Calculations on SmRu₂Si₂ (Pnma, #62) with DFT (r2SCAN) yield a shear modulus G of 71 GPa and an E-modulus of 186 GPa. With r²SCAN+rVV10, we obtain for BiAlI₄Br₂ (P1̄, #2) a mass density of 4.66 g/cc, an E_compound − E_competing phases of 19 meV/atom and a cohesive energy of 2.66 eV per atom. With DFT (r2SCAN), we obtain for the (110) surface of AlCr2O5 (Cmcm) a surface energy σ of 1.02 J/m2. With r²SCAN+rVV10, we obtain for a (001)-oriented surface of NaSr₂SbTe (P4/nmm, #129) a surface energy σ of 0.40 J/m2.